First-principles data

LAK on r2SCAN geometries predicts that an In atom (neighbours O at 2.11, 2.16, 2.19, 2.20, 2.26 and 2.37 Å; nearest metal Zn at 2.92 Å; 5.16 Å from the defect) at an O vacancy (charge +1; the missing O was bonded to 2 In and 2 Zn; nearest metals Zn at 1.9 Å, In at 2.0 Å, In at 2.1 Å, Zn at 2.3 Å and Zn at 3.1 Å) in amorphous In-Zn-O with In:Zn = 1:1 (remark: a learned potential made the glass; it may ionize in a larger cell; this form is never the stable one in HSE06) has an integrated s spin density within the atom's PAW sphere of 0.003 electrons, an atomic p spin population (PAW sphere) of 0.001 electrons and a local d spin magnetization in the PAW sphere of 0.000 electrons.
transition-state theory on rev-vdW-DF2//r2SCAN+rVV10 predicts that the reaction SiMe(NMe2)3 → C7H20N3Si* + H* (by C-H scission, on the surface's metal atoms; SiMe(NMe2)3 = tris(dimethylamino)(methyl)silane) on bare TiN(100) slab (1.16 nm² slab cell, gas phase at 10 Pa) (remark: this method missed its lab check on sticking probabilities) has an Arrhenius activation energy of the reaction from the adsorbed state at 250 °C of 1.49 eV, a log10 of the forward rate constant from the adsorbed state (s⁻¹) at 250 °C of -1.7, a log10 of the back-reaction rate constant in s⁻¹ at 250 °C of 3.2 and a log10 of the reactive sticking probability at 250 °C of -14.5.
transition-state theory on HSE06-D3(BJ)//r2SCAN+rVV10 gives trimethylgallium adsorbed on amorphous HfO2 with 6.7 OH/nm² (A = 1.19 nm² per cell) (remark: not checked against measurements; one patch of a glass that a learned potential made) an Arrhenius activation energy Ea,des for desorption of the intact molecule, T = 250 °C of 1.13 eV, a base-10 logarithm of the rate constant for desorption of the intact molecule in s⁻¹ at 150 °C of 4.5, a base-10 logarithm of the rate constant for desorption of the intact molecule in s⁻¹ at 250 °C of 7.1, a base-10 logarithm of the rate constant for desorption of the intact molecule in s⁻¹ at 350 °C of 8.9 and a base-10 logarithm of the rate constant for desorption of the intact molecule in s⁻¹ at 450 °C of 10.1.
RPBE on rescaled r2SCAN geometries gives an unsupported 0.66-nm-thick nanosheet with (100) faces, made of cubic Ta (tantalum metal) [Im-3m] (4-monolayer film, J ∥ [011], 300 K) (remark: not checked against measurements) a conductance per unit width in the ballistic limit of 6.29 G₀/nm, a Sharvin conductance per unit area of 0.730 ×10¹⁵ S/m², a ballistic conductance per area normalized to the bulk value of 0.433 and a conductivity relative to bulk at the same constant relaxation time of 0.274.
B2GP-PLYP-D3(BJ)//ωB97X-D3(BJ) gives the gas-phase dissociative electron attachment e⁻ + Ga(MeCp)Me2 → GaMe2⁻ + MeCp (remark: not checked against measurements) a thermodynamic threshold energy at 0 K of 2.07 eV.
rev-vdW-DF2//r2SCAN+rVV10 gives the reaction CH3* + H* → CH4(g) (recombinative desorption) at the two atoms of one dimer (Ge-CH3 and Ge-H) on otherwise Cl-passivated Si(001)-(2 × 1) surface (in-plane supercell area of 2.36 nm²) (remark: not checked against measurements) an energy of reaction including desorption of the gaseous product of 1.01 eV, a reaction energy (to the adsorbed products, before desorption) of 0.77 eV and an energy change on desorption of the product molecule (adsorbed → gas) of 0.24 eV.
r2SCAN with half a core hole gives an O atom (neighbours Ga at 1.86 Å (which has 4 O), In at 2.23 Å (6 O), In at 2.31 Å (5 O), In at 2.31 Å (6 O)) in amorphous In-Ga oxide (In:Ga = 1:1) (defect-free, quenched sample 3, 1 eV broadening, energy scale calibrated to ZnO's measured peak) (remark: such values missed their lab check; a learned potential made the glass) an O K-edge absorption onset at a cross section of 0.25 Mb of 531.68 eV, an absorption-weighted mean photon energy ⟨E⟩ at the O K edge from 528 to 548 eV of 538.34 eV, a position of the 1st of 2 absorption peaks at the O K edge of 533.7 eV and an O K-edge XAS peak position (peak 2 of 2) of 536.7 eV.
ωB97X-D3(BJ) predicts that gaseous IrH(CO)4 (name: tetracarbonylhydridoiridium) has a zero-point vibrational energy of 1.127 eV.
transition-state theory on r2SCAN+rVV10 predicts that 1-hexene adsorbed on SiOCH, modeled as methylated amorphous SiO2 with 2.8 Si-CH3 and 1.4 OH per nm² (A = 1.45 nm² per cell) (remark: not checked against measurements; one patch of a glass that a learned potential made; the slab may have a lower form) has an Arrhenius activation energy Ea,des for desorption of the intact molecule, T = 250 °C of 0.55 eV, a lg(A/s⁻¹) for desorption of the undissociated molecule, T = 250 °C of 17.1, a base-10 logarithm of the rate constant for desorption of the intact molecule in s⁻¹ at 150 °C of 10.5, a base-10 logarithm of the rate constant for desorption of the intact molecule in s⁻¹ at 250 °C of 11.7, a base-10 logarithm of the rate constant for desorption of the intact molecule in s⁻¹ at 350 °C of 12.6 and a base-10 logarithm of the rate constant for desorption of the intact molecule in s⁻¹ at 450 °C of 13.2.
TASK on r2SCAN geometries predicts that InGaZnO4 (R3m) containing 3.1×10²¹ cm⁻³ of Nb_In defects (25% of In sites) (crystal with Ga and Zn in separate layers, periodic array of neutral dopants, at the undoped r2SCAN lattice, site symmetry 3m, no spin-orbit coupling) (remark: not checked against measurements; another form is close in energy, and other methods may prefer it; dopant states pin the Fermi level, so the carrier count is an estimate) has a magnetic moment per dopant atom of 1.78 μ_B, a local magnetization on Nb of 1.39 μ_B and a magnetic moment on the neighbours of Nb of -0.14 μ_B.
HSE06+D3(BJ)//r2SCAN+rVV10 gives Rh 2-atom cluster on dimerized Si(100)-(2×1) carrying a single H on every dimer atom (putative global minimum, including any reaction with the surface) (remark: the same calculation in r2SCAN+rVV10 missed its lab check; an atom lies within the surface; it reacts with the surface, and a lower structure may well be missing) an energy gain per atom on clustering of isolated adatoms (positive if clustering is favourable) of 0.29 eV and a per-atom atomisation energy of the adsorbed cluster into gas-phase atoms, leaving the clean slab of 4.71 eV.
DFT (PBEsol) gives Rh lattice-matched in-plane to an Al(111) substrate (remark: the same calculation in r2SCAN+rVV10 missed its lab check on wetting) a wetting energy per atom for monolayer 1 (relative to unstrained bulk metal, negative if wetting is favorable) of -0.42 eV, an energy per atom to add ML 2, referenced to strain-free bulk metal of 0.64 eV, an energy per atom to add ML 3, referenced to strain-free bulk metal of 0.07 eV, a difference in surface energy between the 1 ML-covered and clean substrate, film atoms referenced to the bulk metal of -0.98 J m⁻², an energy released per atom on forming the first monolayer from free gas-phase atoms (positive if exothermic) of 7.10 eV and an energy of the substrate-capped first monolayer relative to the uncapped overlayer, per film atom of -0.99 eV.
optB88-vdW//rev-vdW-DF2 gives the (210) surface of CoSi [P213] (outer planes as cut: CoSi/Co/Si/CoSi at depths of 0.0/0.2/0.3/0.4 Å) (remark: not checked against measurements) a vacuum work function of 5.0 eV. As measured, CoSi (P213) has a work function of 4.87 eV (polycrystal).
hybrid DFT (HSE06) predicts that polar orthorhombic (Pca21) ZrO2 with Sc on 12.5% of the cation sites and F on 6.25% of the anion sites (stress-free, one quasi-random Zr28Sc4O60F4 cell, single domain, axis 1 the long one and 3 along the polarization as counted from fluorite) (remark: not checked against measurements) has a C11 of 338 GPa, a C22 of 382 GPa, a C33 of 383 GPa, a C23 of 125 GPa, a C13 of 91 GPa and a C12 of 126 GPa.
DFT (r2SCAN) predicts that a bismuth dopant on a carbon site in 4H-silicon carbide [P63mc] (at the 2b Wyckoff position with 4 Si nearest neighbours, average distance 1.88 Å) has a N_unpaired (q = +2) of 1, a N_unpaired (q = +1) of 0.0, a N_unpaired (q = 0) of 1, a Bi site-projected magnetic moment inside the PAW augmentation sphere, defect charge +2 of 0.28 μ_B and a Bi site-projected magnetic moment inside the PAW augmentation sphere, defect charge 0 of 0.01 μ_B.
PBE0-D3(BJ)//ωB97X-D3(BJ) predicts that an intermediate of the gas-phase insertion ZrF4 + SiCl2 → Zr(SiCl2F)F3 (singlet, with both the old and the new bonds) (remark: not checked against measurements) has an enthalpy change from the free reactants at 298 K of -87.5 kJ/mol.